Simulation summary

orthorhombic ordered Cd0.4Zn0.6S0.4Se0.6 (space group Imm2) was studied in CHGNet 0.3.0+D3(BJ) (machine-learned potential), where its cell volume per atom equals 23.5 Å^3/atom.
Within PET-OMAD-S (machine-learned potential), SiSn (space group P63mc) (-1% biaxial strain in the (0001) plane) is found to have an E_strain of 2.056 meV per atom and a ⟨σ_∥⟩ (tension positive) of -1.242 GPa.
B4AsSb3 (space group I-42m) was studied in PET-OMAD-S (machine-learned potential), where its cell volume per atom equals 16.7 Å^3/atom.
W (space group Im-3m) (+0.75% uniaxial strain along [110]) was studied in GFN1-xTB (tight binding), where its E_strain equals 1.151 meV per atom and its uniaxial tensile stress (negative in compression) equals 2.717 GPa.
Within MACE-MPA-0 (machine-learned potential), monoclinic Al4FeIr6Mn (space group C2/m) is found to have a maximum phonon frequency at Γ (simulation cell) of 357.1 cm⁻¹ and an E_mix (ref. MnIr3Al2 and FeIr3Al2, both P-3m1) of -1.302 meV per atom.
orthorhombic CaHf2O6Pb (space group Imm2) was studied in DFT-LDA, where its electron band mass equals 0.52 m_0.
rhombohedral Al4Ir (space group R-3m) was studied in r2SCAN meta-GGA, where its cell volume per atom equals 15.3 Å^3/atom.
Zn4SSe2Te (space group I-42m) (-3% uniaxial strain along [001]) was studied in GGA-PBEsol (remark: doubtful), where its direction-averaged optical dielectric constant equals 7.603 and its long-wavelength index of refraction (isotropic average) equals 2.757.